Calculated properties

r²SCAN gives gallium impurity at the (10-12)[1-210] symmetric tilt boundary in hexagonal close-packed ruthenium (0.69 nm² per solute atom) (remark: not checked against measurements) a FS segregation energy with the solute staying at the site exposed by cleavage, substitutional site in bulk Ru as zero (negative = bound) of -1.19 eV.